Computed values

formula  symmetry  system  functional  remark  E_surf [J/m2]
YInSnBr6  P312  (11-20) surface, 7.4 Å film  LDA  doubtful: it includes the strain energy of another functional's geometry  0.29
Pd5Cu2Sb  #139  (100) slab, 6.1 Å thick film  r2SCAN  -  1.48
La2GaTe  R-3m  (11-20) surface, 6.5 Å film  MACE-MPA-0 (machine-learned potential)  -  0.70
CeRuSn  #12  (010) slab, 4.8 Å thick film  r2SCAN  -  1.15
Pt2Cu13  #2  (100) slab, 10.6 Å thick film  r2SCAN+SOC  doubtful: it includes the strain energy of another functional's geometry  1.83
CaPd3Au2  R-3m  (0001) surface, 21.0 Å film  PBEsol  -  1.15
NbCoB2  #62  (010) slab, 7.9 Å thick film  rMS-RPBEl  doubtful: it includes the strain energy of another functional's geometry  3.34
RhIn2  #225  (111) slab, 14.5 Å thick film  HISS  doubtful: it includes the strain energy of another functional's geometry  0.96
BaZn2Sb2  #129  (100) slab, 12.6 Å thick film  BLYP  doubtful: it includes the strain energy of another functional's geometry  0.12
LaYAg2  Fm-3m  (110) surface, 7.8 Å film  HSE06  doubtful: it includes the strain energy of another functional's geometry  0.91
MnFe2Co8Ni  #35  (010) slab, 15.7 Å thick film  HSE12  doubtful: it includes the strain energy of another functional's geometry  1.21
Sc4Ir3  #166  (0001) slab, 14.6 Å thick film  HSE12s  doubtful: it includes the strain energy of another functional's geometry  1.14
Cs2ZnSi  #63  (010) slab, 7.8 Å thick film  PET-MAD-S 1.6 (machine-learned potential)  -  0.26
NaLiTe  #62  (010) slab, 9.1 Å thick film  LDA  -  0.49
Sc5Sb4S  #139  (100) slab, 6.0 Å thick film  r2SCAN  -  1.12
Sc6AsS5  #12  (010) slab, 16.5 Å thick film  rev-vdW-DF2  doubtful: it includes the strain energy of another functional's geometry  1.25